{"compound": "C8 Nb2 Si3 W3", "space_group": "P3m1", "system": "indium-for-niobium substitution (site 1 of 2), 25% In substitution", "method": "HSEsol", "density of states within about 0.4 eV of the Fermi level [states/eV per atom]": 0.304}